At the ωB97M-V/SMD//B3LYP-D4 level, aqueous-phase oxidation of the germanium–hydrogen bond of Ge(GeH3)2F-H, a cluster representing germanium, by peroxyacetic acid (explicit solvation by 3 extra waters, 1 molar etchant, oxidation in more than one elementary step) (remark: this method missed its lab check; probably too high, as this functional overestimates saddles with a long O-O bond) shows an electronic energy of the second transition state relative to the separated reactants (Ge-O forms, H-O forms, Ge-H breaks, Ge-O breaks and O-O breaks) of 75.2 kJ/mol.